Q: What does PET-OMAD-S (machine-learned potential) give for TaNbGa in Fmm2?
A: The excess enthalpy over a mechanical mixture of I4/mmm Nb2Ga and I4/mmm Ta2Ga is -3.956 meV atom⁻¹.